{"formula": "cyclo[C(CHO)CHCHCHCH]* on Rh(100)", "xc": "r2SCAN+rVV10//rev-vdW-DF2", "remark": "the same calculation in rev-vdW-DF2 missed its lab check", "E_f [H2O(g)/CH4(g)/H2(g) reference] [eV]": 5.19}